Compound & Space group & System & Method & Remark & Result \\
\hline
Sr2TiPtO6 & I4/m & - & HSE06 & - & average volume per atom 12 Å³ per atom \\
Cu2In & I4/mmm & - & r²SCAN+SOC & - & average volume per atom 15 Å³ per atom \\
C2 Fe2 Sr1 & I4/mmm & - & HSE06 & - & near-Fermi-level density of states (DOS, window half-width ≈ 0.2 eV) 0.174 states/eV per atom; VRH shear modulus G 89.33 GPa; VRH Young's modulus 220.2 GPa; second-order elastic constant C11 427.6 GPa; second-order elastic constant C12 72.02 GPa; second-order elastic constant C13 36.22 GPa \\
ordered Cd0.25Zn0.75Se & Pm & - & PBEsol+D3(BJ) & - & average volume per atom 24 Å³ per atom \\
Ag1 Al1 Cu2 & P4/mmm & - & LDA & doubtful: it relaxed to a cell whose proportions differ from the given one's by over 8% & B0 157 GPa \\
Cd1 Ga3 Mg2 Sc6 & Cmmm & - & PET-OMat-S (machine-learned potential) & without LO-TO splitting & maximum zone-center phonon frequency (no LO-TO splitting) 265 cm^-1 \\
Cr1 Fe2 Mn1 Zr2 & C2/m & - & SevenNet-0 (machine-learned potential) & - & isotropic aggregate VS 2.062 km/s; Debye temperature from elastic constants 283.8 K \\
O3 Ru1 Ti1 & R-3 & - & HSE06 & - & computed Eg^dir 1.913 eV; directionally averaged hole effective mass (harmonic mean) 2.135 m_e; VRH shear modulus G 87.38 GPa; VRH Young's modulus 233.4 GPa; second-order elastic constant C11 375.4 GPa; second-order elastic constant C12 203.6 GPa \\
Ca1 Cu2 S4 Si1 & I-42m & - & mTASK & doubtful & electron effective mass 0.65 m_e \\
Cu2 Hg1 Se4 Si1 & I-42m & - & PBEsol+SOC & doubtful: it includes the strain energy of another functional's geometry & formation enthalpy -0.3 eV/atom \\
Ge4 Pb1 Si3 & P3m1 & - & PET-OMat-S (machine-learned potential) & without LO-TO splitting & maximum zone-center phonon frequency (no LO-TO splitting) 440 cm^-1 \\
KCaBiI6 & P312 & +1.6% biaxial strain in the (0001) plane & r²SCAN+D3(BJ)-ATM & - & one-third of the trace of the high-frequency dielectric tensor 3.838; orientationally averaged refractive index in the long-wavelength limit 1.959; linear birefringence (e-ray index minus o-ray index) -0.125 \\
Ru3 Ta4 W2 & P-3m1 & - & r2SCAN & - & near-Fermi-level density of states (DOS, window half-width ≈ 0.2 eV) 0.877 states/eV per atom \\
La1 Sc4 & I4/mmm & ε_[001] = -1.2%, uniaxial & PBEsol & without LO-TO splitting & maximum zone-center phonon frequency (no LO-TO splitting) 205 cm^-1 \\
Ca1 Mg1 Te2 & P4/mmm & - & PET-OMat-S (machine-learned potential) & - & VRH shear modulus G 25.38 GPa; VRH Young's modulus 63.26 GPa; second-order elastic constant C11 74.59 GPa; second-order elastic constant C12 30.81 GPa; second-order elastic constant C13 19.25 GPa; second-order elastic constant C33 86.34 GPa \\
Co1 La1 Y1 & Immm & ε_[100] = +1.6%, uniaxial & PBEsol & - & near-Fermi-level density of states (DOS, window half-width ≈ 0.2 eV) 0.960 states/eV per atom; strain energy Es 1.513 meV per atom; σ_uniaxial (tensile > 0) 1.211 GPa \\